DFT results

| crystal | space group | method | result |
|---|---|---|---|
| Cs2KAg2Br7 | I4/mmm | r2SCAN+rVV10 | mean atoms-in-molecules (AIM) basin volume for Cs 38.8 Å³; mean atoms-in-molecules (AIM) basin volume for K 23.2 Å³; mean atoms-in-molecules (AIM) basin volume for Ag 16.8 Å³; mean atoms-in-molecules (AIM) basin volume for Br 36.5 Å³ |
| Ag2LaCa | Fm-3m, #225 | r²SCAN | formation energy per atom -0.30 eV atom⁻¹ |
| CdSbO2Cl | P21/m, #11 | r²SCAN | 4d orbital population per Cd atom (occupied states) 10; barycentre of the filled part of the Cd 4d band referenced to the valence band edge Ev -7.25 eV; 5s orbital population per Sb atom (occupied states) 1.6; barycentre of the filled part of the Sb 5s band referenced to the valence band edge Ev -6.12 eV; 5p orbital population per Sb atom (occupied states) 1.5; barycentre of the filled part of the Sb 5p band referenced to the valence band edge Ev -3.42 eV |
| Au6YSi2 | P4/mmm, #123 | r²SCAN | closest Si–Si contact distance 2.30 angstrom; Au–Si nearest-neighbor distance 2.47 angstrom; closest Au–Au contact distance 2.95 angstrom; Y–Au nearest-neighbor distance 3.20 angstrom |